First-principles data

With HSE06+D3, we obtain for Cu6Ge2HI6Br (P3m1) a volume per atom of 24.6 Å3/atom.

Calculations on La2InO2 (No. 139) with DFT-HSE06 yield a theoretical minimum vertical gap between the valence and conduction bands of 0.18 eV.

With DFT-r2SCAN, we obtain for CaGa2O4 (calcium gallate) (No. 227) a formation energy of -2.37 eV per atom.

Calculations on Ni2Cu3 (C2/m) (element: Ni) with DFT-r2SCAN yield an average Ni 2p3/2 screening shift of -0.48 eV.